Simulation summary

BuPO3H2 adsorbed on bare Mo(110), coverage 0.65 per nm², intact | rev-vdW-DF2 (remark: the same calculation in r2SCAN+rVV10 missed its lab check) | adsorption energy (negative if bound): -1.79 eV
amorphous SiO2 with 4.1 OH per nm², reaction O-H* + AlMe3 → O-AlMe2* + CH4 (AlMe3 = trimethylaluminium) at a full inhibitor layer of acetic acid (bound by AcOH + OH* → C2H3O2* + H2O; 3.4 per nm²), 1.45 nm² cell | optB88-vdW//r2SCAN+rVV10 (remark: not checked against measurements; one patch of a glass that a learned potential made; the slab has a lower form) | energy of the transition state with respect to the separated reactants: -0.22 eV | activation barrier from the adsorbed state: 1.03 eV | change in transition-state energy on inhibition, inhibited minus uninhibited, most favourable site on each surface: 0.72 eV | reaction energy to the adsorbed products, relative to the separated reactants: -2.70 eV | reaction energy to the fully separated products, referenced to the separated reactants: -2.46 eV
La3Tl5 intermetallic in #63, crystal structure from r2SCAN, cell edges b, a, c in order of increasing length | LAK | ⟨v_F⟩: 3.59 ×10⁵ m/s
gas-phase reaction Zr(MeCp)2Me(OMe) + H2O → Zr(MeCp)Me(OH)(OMe) + MeCpH | ωB97M-V//PBE0-D3(BJ) (remark: not checked against measurements; the barrier from the reactants' complex may be much higher) | Δ‡H (one step, 298 K, from separated reactants): 88.3 kJ mol⁻¹ | Gibbs free energy of activation at 298 K and 1 bar (one step, relative to separated reactants): 132 kJ mol⁻¹ | Gibbs free energy of activation at 500 K and 1 bar (one step, relative to separated reactants): 164 kJ mol⁻¹ | Gibbs free energy of activation at 700 K and 1 bar (one step, relative to separated reactants): 195 kJ mol⁻¹
isolated system of one neutral mercury atom and one neutral thallium atom, lowest-lying state found, classical elastic scattering, repulsive part of the interaction, vs. relative kinetic energy | scalar-relativistic LDA (remark: not checked against measurements) | transport cross section at 100 eV: 6.25 Å² | transport cross section at 300 eV: 4.16 Å² | transport cross section at 1000 eV: 2.44 Å² | transport cross section at 3000 eV: 1.41 Å²
hydroxylated monoclinic HfO2 (-111) facet with 2.3 terminal OH and 2.3 μ-OH groups per nm², N atom (in C9H17HfN2O3; bonded to 2 C and Hf, and to Hf of the surface; one of 2 alike) of the adsorbed product of the step O-Hf(C5H5)(NMe2)2* + O3 → O-Hf(NMe2)2(C5H5O3)* (earlier: HfCp(NMe2)3 binds at O-H and loses NMe2 as HNMe2), 0.76 nm⁻² coverage | r2SCAN ΔSCF on r2SCAN+rVV10 geometries (remark: not checked against measurements; the product may have lower forms) | ΔBE(N 1s) vs. N bonded to 2 C and 1 Hf in HfCp(NMe2)3(g): 0.07 eV | initial-state contribution to ΔE_B(N 1s), referenced to the N site with one Hf and 2 C neighbors in Hf(C5H5)(NMe2)3(g): 1.10 eV | final-state contribution to the N 1s core-level shift relative to N bonded to 2 C and Hf in gas-phase HfCp(NMe2)3: -1.03 eV
gas-phase dissociative electron attachment e⁻ + GaMe3(NMe3) → GaMe2(NMe3)⁻ + CH3 | ωB97M-V//ωB97X-D3(BJ) (remark: not checked against measurements) | thermochemical threshold at 0 K: 2.91 eV
layer of adsorbed O atoms on Si-terminated ZrSi2(021) (c < a < b setting), periodic surface cell of 0.92 square nanometres | harmonic free energies on optB88-vdW//rev-vdW-DF2 (remark: not checked against measurements; rough, and ignores reactions; a lower bound, as no denser layer was counted) | equilibrium adsorbate coverage at 200 °C, p(O2) = 10 Pa: 17.5 per nm² | equilibrium adsorbate coverage at 300 °C, p(O2) = 10 Pa: 17.5 per nm² | equilibrium adsorbate coverage at 400 °C, p(O2) = 10 Pa: 17.5 per nm²
aqueous conversion of [Cu(CO3)(H2O)4] (distorted octahedral, doublet, ligand bound by 2 O) to [Cu(CO3)(H2O)2] (square planar, doublet, ligand bound by 2 O), balanced by liquid water; ligand, in any protonation state: carbonate | LC-ωPBE-D3(BJ)/SMD//B3LYP-D4 with no outer waters (remark: not checked against measurements) | standard free energy change ΔG° at 25 °C: -9.0 kJ mol⁻¹
w-AlN, H–N defect pair (H_i–N_i), charge -1, spin 1/2, about Cs symmetry, nucleus: Al with 4 N at 1.78 to 1.89 Å, 3.33 Å from the atom with the most spin | DD-PBE0 on HSE06 geometries (remark: this charge is never the stable one) | ²⁷Al quadrupolar coupling constant: 7.86 MHz | integrated spin magnetization in the atom's Voronoi volume: 0.004 electrons
amorphous InGaZnO4 of low density (5.24 g/cm³), O atom (bonded to 1 Ga and 3 Zn at 1.83 to 2.15 Å), defect-free, quenched sample 4 | HSE06 on r2SCAN geometries (remark: such values missed their lab check; a learned potential made the glass) | ¹⁷O quadrupole coupling C_Q (eQV_zz/h): 3.44 MHz
Cl2/Co(0001), clean surface, coverage 1.19 per nm², reacted: split into 2 × Cl (on Co), 1 Cl-Cl bond opened | r2SCAN+rVV10 | ΔE_c,nl on adsorption (nonlocal dispersion term): -0.34 eV